First-principles data

formula & space group & system & method & remark & result \\
\hline
bixbyite In$_{2}$O$_{3}$ & No. 206 & beryllium-for-indium substitution (Be$_{In}$), charge 0, spin 1/2, on the In site with 6 O at a mean 2.19 Å, about C1 symmetry, nucleus: In with 6 O at 2.14 to 2.28 Å, 2.25 Å from the atom with the most spin & DD-PBE0 on HSE06 geometries & a lower, rearranged state exists & ¹¹⁵In nuclear quadrupole coupling constant 176 MHz; atomic spin population (Voronoi partitioning) -0.005 electrons \\
a rearranged form of fluorinated α-Al2O3(1-102), with terminal F and bridging F, after adsorbing 4.9 HF per nm² & - & 1.22 nm² cell & r²SCAN+rVV10 & a rebuilt layer, which a real surface needn't reach & vacuum level offset between the modified and unmodified surfaces (modified minus unmodified), referenced to the bulk-like region of the slab 0.14 eV \\
rhombohedral Bi2Se3 & R-3m & interstitial C & HSE06 hybrid DFT & a lower state may be missing; spin-orbit coupling matters here, and is left out; this method missed its lab check & (4+/3+) transition level above the valence band 0.55 eV; (4+/3+) transition level below the conduction band 0.29 eV \\
reaction Rh(acac)(cod)* + H* → Rh(cod)* + Hacac* on Rh(111) precovered with 5.1 H per nm² & - & 1.57 nm² cell, Hacac: acetylacetone (enol), acac: acetylacetonate, cod: 1,5-cyclooctadiene & harmonic transition-state theory on optB88-vdW//rev-vdW-DF2 & the same calculation in rev-vdW-DF2 missed its lab check on clean surfaces' barriers; a lower path, on which other bonds change too, may exist; may be too fast, as any rise to the separated fragments isn't counted & log10 of the forward rate constant in site⁻¹ s⁻¹ at 200 °C and unit coverages 1.7; log10 of the forward rate constant in site⁻¹ s⁻¹ at 300 °C and unit coverages 4.0; log10 of the forward rate constant in site⁻¹ s⁻¹ at 400 °C and unit coverages 5.6 \\
w-InN & - & silicon-for-indium substitution (Si$_{In}$), charge +1, no free-carrier scattering, 1e20 defects/cm³, averaged over directions & r²SCAN + T-matrix and Boltzmann transport & this method missed its lab check on dopants that give free carriers; the defect's scattering is probably a little low & phonon thermal conductivity k$_{ph}$ at 300 K for a Casimir length of 20 nm 9.45 W/(m·K); phonon thermal conductivity k$_{ph}$ at 300 K for a Casimir length of 100 nm 20.0 W/(m·K); phonon thermal conductivity k$_{ph}$ at 300 K for a Casimir length of 1000 nm 37.8 W/(m·K) \\
trigonal Al$_{3}$Pt$_{2}$ & No. 164 & O at a vacancy of Pt near Pt on Al's site, replacing one 1a Al atom & LAK + defect scattering theory & not checked against measurements & Δρ$_{0}$,avg/c in the dilute limit 49.4 μΩ cm per at.% \\
the reaction dmap* → CH3N(CH3)CH2C(CH3)O* + H* on Ni/Si-terminated NiSi(111) precovered with 10.4 O per nm² & - & 1.16 nm² cell, dmap: 1-dimethylamino-2-propoxide & rev-vdW-DF2 & the layer has a lower arrangement that the search missed; the surface itself rearranges; counts from the reactant's rearranged layer; the search may have missed a lower arrangement of the layer; may include a further rebuilding of the surface & zero-point energy correction to the forward activation energy -0.24 eV \\
P at the Σ19 (331)[1-10] symmetric tilt grain boundary in fcc Cu & - & one solute atom per 1.11 nm² & RPBE & only its sign in r2SCAN was checked against measurements & Rice-Wang embrittlement energy per solute atom, signed negative for embrittlers and positive for cohesion enhancers, solute at its lowest-energy site on either fracture surface -0.72 eV \\
2H-WSe$_{2}$ & - & nitrogen–oxygen defect pair (N$_{Se}$–O$_{Se}$), 2H polytype, at the measured lattice, charge -1, C3v symmetry, local vibrational mode: the 4th highest of 5, 2-fold degenerate & r2SCAN meta-GGA & - & change in harmonic vibrational frequency upon ¹⁸O labeling of the ¹⁶O atom of the defect -23.6 cm⁻¹ \\
Si(001)/SiO$_{2}$/Hf$_{0.5}$Zr$_{0.5}$O$_{2}$ stack & - & Hf atom (bonded to 5 O at 1.98 to 2.48 Å; 1.9 Å from the defect's centre; 0.8 Å into the amorphous SiO2 from the SiO2/Hf0.5Zr0.5O2 interface nearest the channel's lower face) at an O vacancy (charge 0; 0.1 Å into the amorphous SiO2 from the SiO2/Hf0.5Zr0.5O2 interface nearest the channel's lower face) in a stack & HSE06 ΔSCF & atoms' shifts narrowly missed their lab check; one small model of the interface; a final state kept from drawing electrons into an empty level; the frozen core made Hf's shifts 21% too large in test molecules; includes this model's interface dipole & ΔBE(Hf 4f) vs. the interior mean of defect-free amorphous Hf$_{0.5}$Zr$_{0.5}$O$_{2}$ -0.65 eV \\
TaCl$_{5}$ on CH$_{3}$-covered, Al-terminated Al$_{3}$Ta(110) (CH$_{3}$ coverage 7.2 nm⁻²) & - & 1.4 nm² cell & rev-vdW-DF2 & an adsorbed state may be short-lived; the layer has a lower arrangement that the search missed & length of the longest Ta-Cl bond within the adsorbed species 2.34 Å \\
m-ZrO$_{2}$ ($\bar{1}$11) slab in vacuum (P21/c, 6 cation layers) & - & bare, doped with 2 Nd for Zr and 1 O vacancy per 44 Å² cell, dopants in the outermost cation layer & r²SCAN+rVV10 & not checked against measurements & average effective coordination number (ECN) of neodymium atoms 5.45; mean Nd bond distance 2.333 Å; average Bader charge of Nd 2.15 e; minimum distance between neodymium atoms 3.60 Å; minimum distance r$_{min}$ from Nd to the O vacancy site 2.05 Å; average change in bond vectors far from the dopants 0.00 Å \\
vertical heterostructure of one SnS$_{2}$ monolayer on one polar α-In$_{2}$Se$_{3}$-type Al$_{2}$Se$_{3}$ monolayer & - & 1×1 on 1×1 cells, the polar layer strained to fit, as the polar layer's dipole switches from away from SnS2 to toward it & optB86b-vdW & not checked against measurements; rough, as the gap is nearly or fully closed & change in electrostatic potential difference (top vacuum minus bottom vacuum) 2.860 V; change in ΔE$_{V}$ (E$_{V}$ of SnS$_{2}$ minus E$_{V}$ of the polar layer) -1.067 eV; change in the conduction band discontinuity ΔE$_{c}$ (SnS$_{2}$ minus polar layer) -1.133 eV; change in the mean on-site electrostatic potential of SnS$_{2}$ referenced to that of the polar layer 1.096 V \\
amorphous In-Ga oxide (In:Ga = 3:1) & - & In atom (with a share of the trapped electrons; neighbours O at 2.09, 2.15, 2.16 and 2.27 Å; nearest metal In at 2.87 Å; 1.8 Å from the defect) at an O vacancy (charge 0; the missing O was bonded to 3 In and 1 Ga; nearest metals In at 1.8 Å, In at 2.0 Å, Ga at 2.1 Å, In at 2.7 Å and Ga at 3.7 Å) & r2SCAN meta-GGA & such values missed their lab check, which had only other elements; a learned potential made the glass; it may ionize in a larger cell & ¹¹⁵In quadrupole coupling C_Q (eQV_zz/h) 154 MHz; asymmetry η$_{Q}$ of the quadrupole coupling tensor 0.73 \\
NiCl$_{2}$(ad) + Al(CH$_{3}$CH(CH$_{2}$)CH$_{3}$)2(ad) → NiCl(ad) + Al(CH$_{3}$CH(CH$_{2}$)CH$_{3}$)2Cl(ad) on NiAl(100) (Al-terminated) & - & - & optB88-vdW//rev-vdW-DF2 & the same calculation in rev-vdW-DF2 missed its lab check & transition-state energy relative to the separately adsorbed reactants 0.55 eV \\
zinc-blende GaP & No. 216 & antimony-for-gallium substitution (Sb$_{Ga}$), charge -1, spin 1/2, about C3v symmetry, nucleus: P with 4 Ga at 2.36 to 2.37 Å, 6.65 Å from the atom with the most spin, mean of 3 alike & DD-PBE0 on HSE06 geometries & the isotropic part lacks core polarization & isotropic ³¹P hyperfine coupling constant 30.5 MHz; anisotropic part of the ³¹P hyperfine tensor, (A∥ − a$_{iso}$)/2 2.08 MHz \\
the aqueous cleavage of the Si-Si bond of Si(OH)F-Si on an edge of a ten-atom cage cut from silicon and capped with H, as on a (100) face (a cluster model of silicon) by NH2O⁻ & - & 3 further explicit waters, etchant at 1 mol/L, associative path & ωB97M-V/SMD//B3LYP-D4 & this method missed its lab check & ΔG$_{PC}$ relative to isolated reactants (T = 25 °C) -113.4 kJ mol⁻¹ \\
B_Si–H near the SiO$_{2}$-on-Si(001) interface, model 3 & - & 3.5 Å into the Si from interface 1 & HSE06 hybrid DFT & one site in one model; its depth differs with its charge & net spin magnetic moment in charge state -2 0.00 μB \\
m-HfO$_{2}$ (111) slab in vacuum (P21/c, 6 cation layers) & - & bare, doped with 2 N for O and 1 O vacancy per 49 Å² cell, dopants in the second cation layer & LDA on r²SCAN+rVV10 geometries & not checked against measurements; includes a lasting rearrangement of the host; includes a move of the O vacancy to the surface & E$_{sol}$ (NH$_{3}$ in, H$_{2}$O out) 2.911 eV per N; change in the vacuum level difference across the slab relative to the undoped slab (surface closer to the dopants minus surface farther away) -0.69 eV \\
NH$_{2}$/OH/NH-terminated a-Si$_{2}$N$_{2}$O (1.7, 3.4 and 3.4 groups/nm², respectively) & - & etch step (*O)SiF3 + HF(g) + HF(g) → *OH + HF(g) + SiF4(g) (HF breaking the last Si-O back bond, with a second HF as the proton's relay; once the site has reacted with 2 HF; the site also has a dative bond to *NH2), at the Si that starts bonded to F at 1.64, F at 1.64, F at 1.67, N at 1.75 and O at 1.77 Å, whose 1.77 Å bond breaks, 1.18 nm² cell & transition-state theory on RPBE//r²SCAN+rVV10 & r2SCAN+rVV10 missed its lab check on barriers; a higher saddle may lie on the way; a proton is already shared or passed in the adsorbed state; its edge-sharing tetrahedra may be unusually reactive; one patch of a glass that a learned potential made; one site of one small amorphous model; other bonds change too; the reference surface relaxed to a lower form; the relay never takes the proton; the surface is metastable, as it has a lower form & log base 10 of the per-second reaction rate constant of the adsorbed species at 25 °C -19.8; log base 10 of the per-second reaction rate constant of the adsorbed species at 250 °C -5.7; log base 10 of the per-second reaction rate constant of the adsorbed species at 600 °C 2.0 \\
diamond-cubic Ge & Fd-3m & Al on Ge's site next to Sb on Ge's site, at the measured lattice, charge 0, C3v symmetry, local vibrational mode: the highest of 2, 2-fold degenerate & HSE06 hybrid DFT & - & harmonic frequency calculated in the 64-atom host supercell with one k-point 401 cm⁻¹ \\
Si on C's site near the interface of nitrided SiO2 on the polar faces of 4H-SiC & - & 0.7 Å into the 4H-SiC from interface 1, the Si face, (0001), of 4H-SiC against nitrided SiO2, at a site bonded to 4 Si & r2SCAN meta-GGA & one site in one model; includes a wider rearrangement of the stack; the same calculation in HSE06 missed its lab check & effective correlation energy U (negative for negative-U behavior), charge state +1 1.42 eV \\
wurtzite AlN & P63mc & Si on Al's site next to a vacancy of Al, net spin 1 μB at charge -1 and 0 μB at charge -2, in a metastable form at charge -1 & r²SCAN + one-dimensional multiphonon theory with HSE06 coupling & from an extrapolated curve; other routes probably dominate; such values missed their lab check badly, and real capture can be far faster & direct multiphonon hole capture cross-section at 300 K, charge state -2 6.6e-20 cm² \\
isolated Rh adatom at the B-type step (triangular microfacet) on Al(111) & - & - & transition-state theory on RPBE with r²SCAN+rVV10's prefactor & the same calculation in r2SCAN+rVV10 missed its lab check on barriers; the adatom is metastable, as it's lower once it enters or rearranges the surface; the prefactor is assumed, and may be tenfold off & terrace diffusion hop rate per path at 25 °C 5.2e+09 s⁻¹; terrace diffusion hop rate per path at 100 °C 1.8e+10 s⁻¹; terrace diffusion hop rate per path at 250 °C 7.9e+10 s⁻¹ \\